{"formula": "zincite (ZnO)", "case": "defect pair of a Cu-on-Zn substitution and a N-on-O substitution, Q = +3, S = 1/2, point group ~Cs", "xc": "DD-PBE0 on HSE06 geometries", "remark": "may be spin-contaminated", "total net spin on copper atoms [electrons]": -0.45, "total net spin on nitrogen atoms [electrons]": 1.04, "total net spin on oxygen atoms [electrons]": 0.37, "total net spin on zinc atoms [electrons]": 0.04}